DFT results

compound, symmetry, functional, isotropic modulus of rigidity [GPa], Young's modulus (isotropic average) [GPa], isotropic Poisson's ratio, elastic constant C11 [GPa], elastic constant C12 [GPa], elastic constant C13 [GPa]
Tb3Fe5O12, Ia-3d, r2SCAN, 76.2, 199, 0.303, 272, 116, 116